First-principles data

[vdW-DF2] monoclinic PoTeSe4 (P2/m, No. 10): incompressibility = 24 GPa
[DFT-PBEsol] tetragonal CsKCaH4 (I4mm, No. 107): incompressibility = 18 GPa
[SevenNet-0 (machine-learned potential)] tetragonal Sr2CaAu (P4mm, No. 99): incompressibility = 22 GPa
[PET-OMat-S (machine-learned potential)] tetragonal BaCaAu2 (P4/mmm, No. 123): incompressibility = 39 GPa
[hybrid DFT (HSE06)] NbVTa2 (Fm-3m): incompressibility = 198 GPa
[DFT-PBEsol] orthorhombic Pt2SO (Fmmm, No. 69): incompressibility = 163 GPa
[DFT (r2SCAN)] orthorhombic Cs4Ag2CuAuTe4 (Imm2, No. 44): incompressibility = 28 GPa
[PET-OMat-S (machine-learned potential)] monoclinic Y2CoAl3 (Cm, No. 8): incompressibility = 80 GPa
[PET-MAD-S 1.6 (machine-learned potential)] orthorhombic Mg3HgS3Te (Pmm2, No. 25): incompressibility = 52 GPa
[DFT-PBEsol] tetragonal FePd3Al4 (P4/mmm, No. 123): incompressibility = 176 GPa
[N12] ZnGa2Te2Se2 (C2): incompressibility = 36 GPa
[DFT-PBEsol] orthorhombic Ta4Nb2Mo (Cmmm, No. 65): incompressibility = 203 GPa
[DFT-PBEsol] trigonal BaSr7Au4 (P3m1, No. 156): incompressibility = 16 GPa
[r2SCAN+D3(BJ)] monoclinic Sb3GaS4Te2 (Cm, No. 8): incompressibility = 28 GPa
[PET-OMAD-S (machine-learned potential)] tetragonal NbZn2Ag (P4/mmm, No. 123): incompressibility = 130 GPa
[DFT-PBEsol] tetragonal MgLaAg2Al (I-4m2, No. 119): incompressibility = 71 GPa